Calculated properties

crystal; space group; system; theory; remark; cleavage energy Ecl [J m-2]
monoclinic CuGeO3; C2/m; nanosheet, 2 layers; r2SCAN+D3(BJ); not the ground state; 0.5
monoclinic CuClI; C2/m; nanosheet, 1 layer; r2SCAN+D3(BJ); -; 0.3